At the LDA level, wurtzite AlN co-doped with Be (12.5% of cation sites) and Ti (12.5% of cation sites) (0 GPa, Al₃₆Be₆Ti₆N₄₈ quasirandom supercell, single configuration, one polar domain) (remark: not checked against measurements) shows an elastic stiffness C11 of 361 GPa, an elastic stiffness C12 of 150 GPa, an elastic stiffness C13 of 131 GPa, an elastic stiffness C33 of 268 GPa and an elastic stiffness C44 of 109 GPa.
At the RPBE on rescaled r2SCAN geometries level, the Ar interstitial in Al₃Sc (space group Pm-3m, cubic) (most stable site, Ar takes a site of Al and pushes that atom out, Ar next to 9 Al and 4 Sc, host Al displaced off the lattice sites, Ar taken from Ar gas) (remark: not checked against measurements; the small cell strains the interstitial, raising its energy) shows a heat of solution without zero-point correction of 7.76 eV and a dissolution energy with r2SCAN zero-point correction of 7.79 eV.
At the ωB97M-V/SMD//B3LYP-D4 level, the third intermediate in the aqueous cleavage of the Si-N bond of Si(NH2)2(OH)-NHSiH3 (a cluster model of silicon nitride) by water (helped by acetic acid) (3 further explicit waters, etchant at 1 mol/L, associative path; at this point: adduct) shows a WBI(Si–N_leaving) of 0.78, an intrinsic atomic orbital (IAO) charge on the Si center of 1.79 e and a partial charge on the leaving nitrogen from intrinsic atomic orbital analysis of -1.18 e.
At the optB88-vdW//rev-vdW-DF2 level, the SiH₂N(CH₃)₂* → N(CH₃)₂* + SiH₂* step on the Si-terminated PtSi(011) surface, indexed with b < a < c (remark: the same calculation in rev-vdW-DF2 missed its lab check) shows an energy barrier for the surface reaction from the adsorbed initial state of 0.55 eV.
According to a collision-limit estimate on CCSD(T)//PBE0-D3(BJ) with Lindemann falloff, the gas-phase reaction WCl6 → WCl5 + Cl (remark: not checked against measurements; spin-orbit coupling is treated only roughly) has a log10 of the upper limit to the rate constant in s⁻¹ at 300 °C in 100 Pa of N₂ of -0.4.
At the LAK on r2SCAN geometries level, an O atom (bonded to 1 In and 3 Ga; 3.68 Å from the defect) at an O vacancy holding one H (charge -1; as H on metal; the missing O was bonded to 1 In, 1 Ga and 1 Zn; nearest metals Zn at 1.5 Å, Ga at 2.0 Å, In at 2.8 Å, In at 3.2 Å and Ga at 3.3 Å) in a-InGaZnO₄ cooled at a rate of 270 × 10¹² K/s (remark: such values missed their lab check; a learned potential made the glass; it may ionize in a larger cell; metals trap two of the electrons, and in HSE06 such forms are almost never as stable as charge +1) shows a ¹⁷O QCC (C_Q) of 1.96 MHz.
According to LAK on r2SCAN geometries, a Ga atom (with a share of the trapped electrons; neighbours O at 1.88, 1.90 and 1.94 Å; nearest metal Ga at 2.52 Å; 1.66 Å from the defect) at an O vacancy (charge 0; the missing O was bonded to 3 Ga; nearest metals Ga at 1.5 Å, Ga at 1.7 Å, Ga at 2.6 Å, Ga at 3.4 Å and Zn at 3.4 Å) in amorphous 1:2:1 indium-gallium-zinc oxide (remark: such values missed their lab check; a learned potential made the glass) has a quadrupole interaction constant C_Q of the ⁷¹Ga nucleus of -22.5 MHz and an asymmetry parameter η of the electric field gradient tensor of 0.62.
At the DD-PBE0 on r2SCAN+rVV10 geometries level, TiO₂ in the rutile structure ((110) film at +3% biaxial strain, space group Ima2) (remark: not checked against measurements) shows a theoretical VBM–CBM gap of 3.20 eV.